Computed values

Within r²SCANh, tetragonal Bi2O2Te (No. 139) is found to have a heat of formation of -0.92 eV/atom. tetragonal Ba5Bi3O (No. 140) was studied in r²SCAN+rVV10, where its heat of formation equals -1.59 eV/atom.